First-principles data

We ran harmonic transition-state theory on optB88-vdW//rev-vdW-DF2 on the reaction CH3CH2OH* → CH3CHOH* + H* on Rh(111) precovered with 6.0 Cl per nm² (1.01 nm² cell) (remark: the same calculation in rev-vdW-DF2 missed its lab check on clean surfaces' barriers; any barrier to entering the layer is left out) and found that its log10(s_r) at 300 °C, with s_r the reactive sticking coefficient without blocking by the layer is -3.2.
When the reaction Ru(EtCp)2* → Ru(EtCp)* + (EtCp)* on Ru(0001) precovered with 0.6 (EtCp) per nm² (1.59 nm² cell) is calculated with harmonic transition-state theory on RPBE//rev-vdW-DF2 (remark: any barrier to entering the layer is left out; DFT didn't follow the whole path; may be too fast, as any rise to the separated fragments isn't counted), the log10(s_r) at 300 °C, with s_r the reactive sticking coefficient without blocking by the layer is -26.4.
We ran harmonic transition-state theory on rev-vdW-DF2 on the reaction Si2H6* → SiH3SiH2* + H* on Mo(110) precovered with 8.9 Cl per nm² (1.12 nm² cell) (remark: this method missed its lab check on clean surfaces' barriers; the layer rearranges into a higher form than its reference, and a lower one may exist; the barrier may be far too high, as the top wasn't joined to the reactant; getting through the layer probably has a higher barrier; no saddle, as the path falls straight to the products) and found that its log10(s_r) at 300 °C, with s_r the reactive sticking coefficient without blocking by the layer is -7.4.